DFT results

NH2-functionalized α-cristobalite SiO2(101) (4.9 groups nm⁻²), RuO4 adsorbed, 1.63 nm² periodic slab, gas held at 10 Pa
functional: transition-state theory on rev-vdW-DF2//r2SCAN+rVV10
remark: not checked against measurements; the slab has a lower form; the surface is metastable, as it has a lower form
common logarithm of the fraction of sites occupied by the intact molecule at equilibrium at 250 °C, disregarding reactions: -9.3